First-principles data

- O3 Si1 Zn1(100) slab (C2/m), 14.9 Å film: DFT-PBE average distance from each atom to its closest neighbor 1.797 angstrom, geometric slab thickness excluding atomic radii 13.29 angstrom, separation of the closest pair of atoms 1.718 angstrom
- Hf2 P2 S1(10-11) slab (P-3m1), 6.2 Å film: DFT-PBE average distance from each atom to its closest neighbor 2.457 angstrom, geometric slab thickness excluding atomic radii 5.178 angstrom, separation of the closest pair of atoms 2.342 angstrom
- C11b WSi2(110) slab, 11.4 Å film: DFT-PBEsol average distance from each atom to its closest neighbor 2.536 angstrom, geometric slab thickness excluding atomic radii 9.143 angstrom, separation of the closest pair of atoms 2.495 angstrom
- Mo2 S5 Se1 W1, nanosheet: DFT-PBEsol average distance from each atom to its closest neighbor 2.406 angstrom, out-of-plane distance between the outermost atoms 3.282 angstrom, cell parameter a 5.477 angstrom, unit cell dimension b 9.486 angstrom, average distance between Mo and its 6 nearest neighbours 2.415 angstrom, average distance between W and its 6 nearest neighbours 2.415 angstrom
- Si2 Ti1 Zr1(100) slab (Pmn2_1), 7.4 Å film: DFT-PBEsol average distance from each atom to its closest neighbor 2.488 angstrom, geometric slab thickness excluding atomic radii 5.705 angstrom, separation of the closest pair of atoms 2.374 angstrom
- Cs1 K1(110) slab (P4/mmm), 12.2 Å film: DFT-PBEsol average distance from each atom to its closest neighbor 4.769 angstrom, geometric slab thickness excluding atomic radii 8.310 angstrom, separation of the closest pair of atoms 4.707 angstrom
- Ga6Te2SeS3, sheet: DFT-PBE average distance from each atom to its closest neighbor 2.443 angstrom, out-of-plane distance between the outermost atoms 5.357 angstrom, cell parameter a 7.698 angstrom, unit cell dimension b 10.09 angstrom, average distance between Se and its 3 nearest neighbours 2.508 angstrom, average distance between S and its 3 nearest neighbours 2.399 angstrom
- Al1 As1 Ga4 P4(100) slab (Imm2), 3.9 Å film: DFT-PBEsol average distance from each atom to its closest neighbor 2.300 angstrom, geometric slab thickness excluding atomic radii 3.209 angstrom, separation of the closest pair of atoms 2.278 angstrom
- hexagonal close-packed Ni(10-10) slab, 8.6 Å film: DFT-PBE average distance from each atom to its closest neighbor 2.435 angstrom, geometric slab thickness excluding atomic radii 6.929 angstrom, separation of the closest pair of atoms 2.410 angstrom
- Mo1 Ta1 W1(100) slab (Fmm2), 7.9 Å film: DFT-PBEsol average distance from each atom to its closest neighbor 2.603 angstrom, geometric slab thickness excluding atomic radii 6.339 angstrom, separation of the closest pair of atoms 2.529 angstrom
- olivine LiMnAsO4: DFT-PBE (remark: not the ground state; doubtful) average distance from each atom to its closest neighbor 1.844 angstrom
- Cu1 Ge2 Sr1 Zn1(100) slab (I-4m2), 8.5 Å film: DFT-PBEsol average distance from each atom to its closest neighbor 2.591 angstrom, geometric slab thickness excluding atomic radii 6.749 angstrom, separation of the closest pair of atoms 2.400 angstrom